First-principles data

[PBE0-D3(BJ)] gaseous CuCp(PMe3): interatomic distance between the central copper atom and the carbon atom of the ligand = 2.195 angstrom, interatomic distance between the central copper atom and the phosphorus atom of the ligand = 2.111 angstrom, IAO charge on the central Cu = 0.69 e, QTAIM charge on the central Cu = 0.34 e
[ωB97X-D3(BJ)] gaseous CuMe2, name: dimethylcopper: Cu–C interatomic distance (central atom to ligand) = 1.938 angstrom, angle between two Cu–C bonds = 130 degrees
[ωB97X-D3(BJ)] gaseous Cu(C2H4)⁺, singlet, cation of: (ethylene)copper: Cu–C interatomic distance (central atom to ligand) = 2.129 angstrom
[ωB97X-D3(BJ)] vapor-phase conversion of CuCl and Al(CH₃)₃ into Cu(CH₃) and Al(CH₃)₂Cl by exchange of ligands: length of the newly formed Cu–C bond in the first product = 1.91 angstrom, Mayer bond order of the first product's new copper–carbon bond = 1.11, Hirshfeld stockholder charge on the first product's copper atom = 0.27 e, length of the newly formed Al–Cl bond in the second product = 2.11 angstrom, MBO of the newly formed Al–Cl bond in product 2 = 1.14, q_Hirshfeld(Al) in product 2 = 0.58 e
[ωB97X-D3(BJ)] the gas-phase ligand exchange Cu(Me-amd) + Zn(C2H5)2 → Cu(C2H5) + Zn(Me-amd)(C2H5), Me-amd: N,N'-dimethylacetamidinate: length of the newly formed Cu–C bond in the first product = 1.92 angstrom, Mayer bond order of the first product's new copper–carbon bond = 1.09, Hirshfeld stockholder charge on the first product's copper atom = 0.26 e
[ωB97X-D3(BJ)] gaseous CuEt⁺, doublet, cation of: ethylcopper: Cu–C interatomic distance (central atom to ligand) = 2.020 angstrom
[ωB97X-D3(BJ)] gaseous CuMe⁺, doublet, cation of: methylcopper: d(Cu–C) = 1.998 angstrom